First-principles data

monoclinic (P21/c) ZrO2 with Ta on 3.12% of cation sites and N on 1.56% of anion sites (σ = 0, single SQS configuration, Zr31TaO63N) was studied in GGA-PBEsol (remark: not checked against measurements), where its smallest of the three pseudocubic lattice parameters equals 5.124 Å, its median of the three pseudocubic lattice parameters equals 5.203 Å and its long-axis lattice parameter of the pseudocubic cell equals 5.297 Å.

Within TASK, an O vacancy near the interface of amorphous HfO2 on amorphous InGaZn4O7 (5.4 Å into the amorphous HfO2 from interface 1, at a site bonded to 3 Hf) (remark: one site in one model; one charge is only metastable; the defect moves or rebonds away from this site; not converged with the cell's size; a lower structure may be missing; the same calculation in HSE06 missed its lab check) is found to have an E(+2/+1) − EV, with EV of amorphous InGaZn4O7 of 5.01 eV and an E(+2/0) − EV, with EV of amorphous InGaZn4O7 of 4.02 eV.

Within ωB97X-D3(BJ), gaseous YCl3(OH2)⁺ (doublet, cation of: aquatrichloroyttrium) is found to have a minimum center–ligand bond length r(Y–Cl) of 2.379 Å, a longest Y–Cl distance from the central atom to a ligand of 2.532 Å, a distance between Y and O of 2.319 Å, a minimum bond angle θ(Cl–Y–Cl) of 63 degrees, a widest angle at yttrium between two Y–Cl bonds of 126 degrees and a smallest angle between Y–Cl and Y–O bonds at the same Y atom of 103 degrees.

Within ωB97M-V/SMD//B3LYP-D4, Si-O scission by HF with H3O⁺ (aqueous, HSQ cluster model SiH3-OSiH3) (1 M pre-complexed etchant, +3 explicit H2O, associative route, alternative to the lowest route found) (remark: this method missed its lab check; rough, as a constrained structure stands in for a saddle) is found to have a Gibbs free energy of activation ΔG‡ at 25 °C for the greatest climb from the reactants or any previously reached minimum of 61.1 kJ mol⁻¹.

Within r2SCAN on r2SCAN+rVV10 geometries, a free-standing (-111) film of 5 cation layers cut from monoclinic (P21/c) HfO2 (with 1 H2O taken up on each face per 44 Å² cell) (remark: not checked against measurements; sensitive to the arrangement of H) is found to have an abs. face-to-face vacuum-level offset of 0.00 eV.

The reaction PH3(g) → PH2* + H* (dissociative adsorption) at the two atoms of one dimer (bare Si and bare Si) on clean Si(001)-(2×1) with a subsurface P atom under the reaction site (2.36 nm² supercell) was studied in r2SCAN+rVV10 (remark: not checked against measurements), where its overall reaction energy, from the separated reactants to the product equals -2.45 eV.

Within rev-vdW-DF2, the reaction cyclo[C(CC)CCC(CH)CHCH]* → cyclo[C(C)CCC(CC)CHCH]* + H* on Ru(10-15) (remark: not checked against measurements) is found to have a reaction energy with each species adsorbed separately of 0.18 eV.

The reaction HfI4 → HfI3* + I* (with one of the surface's OH pulled off it and onto the Hf in the product's settled form) on Cu2O(100) slab with 5.6 bridge-bonded OH per nm² (native Cu oxide model) (surface cell area 1.43 nm²) was studied in r2SCAN+rVV10 (remark: this method missed its lab check on barriers; a lower path may exist; includes a rearrangement of the surface; the saddle covers only part of the step), where its activation barrier from the adsorbed state equals 0.42 eV.

Within GGA-PBEsol, the clean α-Al2O3(0001) surface with an adsorbed Sb_4 cluster (adsorption only, no surface reaction) (remark: the same calculation in r2SCAN+rVV10 missed its lab check; the flat form isn't level) is found to have an energy of the heaped or upright form less the flat-lying form of -0.49 eV.

Within optB88-vdW//rev-vdW-DF2, SiCl3N(CH3)2(ads) on IrSi(011) (b < a < c setting) with outermost Si layer (remark: the same calculation in rev-vdW-DF2 missed its lab check on binding energies) is found to have a harmonic Gibbs free energy of adsorption at 10 Pa and 200 °C of 0.34 eV, a harmonic Gibbs free energy of adsorption at 10 Pa and 300 °C of 0.63 eV and a harmonic Gibbs free energy of adsorption at 10 Pa and 400 °C of 0.92 eV.

Within r2SCAN with half a core hole, an O atom (neighbours Ga at 1.92 Å (which has 4 O), Ga at 1.96 Å (5 O), Zn at 1.99 Å (4 O), In at 2.27 Å (6 O)) in amorphous oxide with a metal composition of In:Ga:Zn = 4:1:1 (undefected host, quenched structure no. 4, broadening width 1 eV, energies corrected to reproduce the experimental peak in ZnO) (remark: not checked against measurements; a learned potential made the glass) is found to have a peak photoabsorption cross section in the single-peaked O K-edge spectrum of 1.56 Mb.

Within DFT-LDA, a 5-layer stack of BN in Ab Bc Cb Bc Ab stacking (stacking sequence read from the bottom up, capital letters denote anions) (remark: not checked against measurements) is found to have a vacuum-aligned VBM (upper-side vacuum) of -6.137 eV and a CBM vs. vacuum (top surface) of -2.204 eV.

The (H_i + B_Mg) complex in rock-salt MgO (charge 0, C3v symmetry, local vibrational mode: the 3rd highest of 4) was studied in r2SCAN meta-GGA, where its fractional contribution of the defect's boron atom to the kinetic energy of the mode equals 0.65, its fractional contribution to the mode's kinetic energy from the largest contributor of 3 oxygen atoms 1.56 Å from the defect's boron equals 0.09, its mode kinetic energy fraction on O at 1.56 Å from the defect B atom (2nd highest value among 3 such neighbors) equals 0.09, its fraction of the mode's kinetic energy on an O atom 1.56 Å from the defect's B (3rd largest fraction among 3 such atoms) equals 0.09, its fractional contribution of the defect's hydrogen atom to the kinetic energy of the mode equals 0.05 and its angle between ⟨111⟩ and the displacement of the defect B atom equals 1 degrees.

Ge-H scission by HF (aq., GeH2(SiH3)-H cluster for SiGe) (3 additional explicit water molecules, 1 M etchant, direct pathway without adduct formation) was studied in LC-ωPBE-D3(BJ)/SMD//B3LYP-D4 (remark: this method missed its lab check; the change with temperature is unreliable; ωB97M-V's barriers for Ge and SiGe are far above those from measured etch rates), where its log10 k (Eyring, per bond, k in s⁻¹, 80 °C, 1 M etchant) equals -10.5.

Si:B (Fd-3m, 3.12 at.% substitutional, N_B = 1.5×10²¹ cm⁻³) (neutral dopants on a regular lattice, r2SCAN cell of the dopant-free crystal, SOC off) was studied in HSE06 on r2SCAN geometries (remark: this method missed its lab check), where its optical hole mass with EF shifted rigidly in the undoped host bands to give the same hole count equals 0.394 m₀ and its unscreened ħω_p (undoped host, rigid bands, same hole concentration) equals 2.33 eV.

Within ωB97M-V//ωB97X-D3(BJ), gaseous GeH(NHMe2) (name: (dimethylamine)hydridogermanium) (remark: not checked against measurements) is found to have an adiabatic ionisation potential (AIP) of 5.99 eV.

Within r2SCAN-D4//ωB97X-D3(BJ), e + OsI4 → I + OsI3+ + 2e (dissociative ionization, gas phase) (remark: not checked against measurements) is found to have a thermochemical reaction threshold ΔE(0 K) of 10.05 eV.

Within r2SCAN+rVV10, a C atom (bonded to O and 2 C) of intact adsorbed acetylacetone (enol) on ZrO2(-111) (monoclinic, clean surface) (adsorbed at an areal density of 0.75/nm²) (remark: at best metastable, as a reacted form is lower) is found to have a carbon–oxygen bond length of 1.32 Å, a C-C bond length (min) of 1.35 Å, a length of the longest carbon–carbon bond of 1.50 Å and a height relative to the topmost heavy atom of the surface before adsorption of 1.8 Å.

Within r2SCAN meta-GGA, ZnO (P63mc) with I on 2.78% of the O sites (1.2×10²¹ cm⁻³) (periodic array of neutral dopants, at the undoped r2SCAN lattice, no spin-orbit coupling) (remark: the same calculation in HSE06 missed its lab check) is found to have a theoretical Δ(EC − EV) of the pristine host with the same density n of jellium-compensated electrons of -0.025 eV, an absorption-edge blueshift for the pristine host with as many added electrons and a uniform compensating background of 1.335 eV, an optical effective mass m*_opt of the dopant-free host with as many extra electrons and a uniform neutralizing background of 0.469 m₀ and an unscreened plasma energy ħω_p of the undoped host at the same electron density in jellium of 1.86 eV.

Within r2SCAN+rVV10, the reaction HfCp(NMe2)3 → C11H22HfN3* + H* (by C-H scission; HfCp(NMe2)3 = (cyclopentadienyl)tris(dimethylamido)hafnium) at a full inhibitor layer of acetylacetone (enol) (bound by Hacac → C5H7O2* + ½ H2; 2.7 per nm²), less one molecule per cell, on clean W(110) (surface cell area 1.48 nm²) is found to have a d(C–H) of the reacting pair at the TS of 1.46 Å, a d(H–W) of the reacting pair at the TS of 1.84 Å and a d(C–W) of the reacting pair at the TS of 2.33 Å.

Bi-doped anatase TiO2 with 2 Bi substituting for Ti and 1 oxygen vacancy per 16 formula units (most stable configuration found, cell and ions fully relaxed, P-1 symmetry, ideal anatase axes (a ≤ b)) was studied in r2SCAN+rVV10 (remark: not checked against measurements; the anatase cell is partly reconstructed), where its lattice parameter a equals 3.747 Å, its length of lattice vector b equals 3.833 Å, its c equals 9.975 Å, its volume per formula unit equals 35.79 Å3 and its maximum deviation of the cell angles from 90° equals 2.6 degrees.

The S_i defect in Ag [Fm-3m, No. 225] was studied in r2SCAN + defect scattering theory, where its residual resistivity per atomic percent in the dilute limit equals 9.85 μΩ cm per at.%.

Si-N bond breaking by acid hydrolysis (H3O⁺ in water, Si3N4 cluster model Si(NH2)2F-NHSiH3) (no further explicit waters, etchant at 1 mol/L, an alternative to the lowest path found, associative path) was studied in LC-ωPBE-D3(BJ)/SMD//B3LYP-D4 (remark: this method missed its lab check; with so few waters the separated reactants lie too high, so the etchant seems too reactive; ωB97M-V's Si-N barriers are far below those from measured etch rates), where its Gibbs free energy of activation ΔG‡ at 25 °C for the greatest climb from the reactants or any previously reached minimum equals 137.4 kJ mol⁻¹.

Within PBE0-D3(BJ)//ωB97X-D3(BJ), the gas-phase DEA reaction CClBr2I + e⁻ → CClBrI + Br⁻ (remark: not checked against measurements) is found to have a thermochemical reaction threshold ΔE(0 K) of -1.13 eV.

The Cr_i defect in α-quartz SiO2 [P3221, No. 154] was studied in HSE06 hybrid DFT (remark: a lower state may be missing; this method missed its lab check), where its lowest charge state that is stable equals -2 e.

Within HSE06 on r2SCAN geometries, 3C-SiC (F-43m) with N on 3.12% of the C sites (1.5×10²¹ cm⁻³) (periodic array of neutral dopants, at the undoped r2SCAN lattice, no spin-orbit coupling) (remark: this method missed its lab check) is found to have an optical effective mass of the undoped host in the rigid-band approximation at the same electron concentration of 0.362 m₀ and a bare plasma energy for the same number of electrons in the rigid bands of the undoped host of 2.40 eV.

the second transition state of Si-O bond rupture in the wet etching of SiO2 by aqueous OH⁻ (cluster model Si(OH)2F-OSiH3) (3 further explicit waters, etchant at 1 mol/L, associative path; at this point: Si-O breaks) was studied in B3LYP-D4/C-PCM, where its distance between the central Si and the leaving O equals 2.361 Å and its magnitude of the imaginary vibrational frequency equals 110 cm^-1.

the reaction CH3CH2CH* → CH3CH2C* + H* on Si-terminated ZrSi2(021) (axes c < a < b) was studied in r2SCAN+rVV10//rev-vdW-DF2 (remark: not checked against measurements), where its reaction energy with each species adsorbed separately equals -0.38 eV.

Within r2SCAN+rVV10//rev-vdW-DF2, an adlayer of tmeda on Si-terminated CoSi2(111) (1.49 nm² cell, tmeda: tetramethylethylenediamine) (remark: not checked against measurements) is found to have a mean energy of adsorption per adsorbed species at 0.7 nm⁻² (more negative = stronger binding, zero = unbound) of -1.99 eV, a mean energy of adsorption per adsorbed species at 1.3 nm⁻² (more negative = stronger binding, zero = unbound) of -1.71 eV and a mean energy of adsorption per adsorbed species at 2.7 nm⁻² (more negative = stronger binding, zero = unbound) of -1.38 eV.

Within ωB97M-V//ωB97X-D3(BJ), the gas-phase dissociative electron attachment e⁻ + SiH3(nBu) → SiH3⁻ + nBu (remark: not checked against measurements) is found to have a thermochemical reaction threshold ΔE(0 K) of 2.21 eV.

Within HSE06 hybrid DFT, the Pd_Si defect in β-Si3N4 (net spin moment: 1 μB for charge +1, 2 μB for charge 0) (remark: the spin is unsure; such barriers missed their lab check, and real ones can be far lower) is found to have a classical hole capture barrier at charge 0 from the configuration coordinate diagram of 0.02 eV and a Marcus hole-capture barrier, q = 0 of 0.02 eV.

Within ωB97M-V/SMD//B3LYP-D4 with no outer waters and a literature proton hydration energy, the reaction [Cu(NH3)2(H2O)4]²⁺ ⇌ [Cu(NH3)2(OH)(H2O)2]⁺ + H2O + H⁺ in aqueous solution (remark: this method missed its lab check; the method's mean absolute error on like measurements is 4.1 log units) is found to have a −log Ka at 25 °C of 6.0 and a standard-state reaction Gibbs free energy (25 °C) of 34.4 kJ mol⁻¹.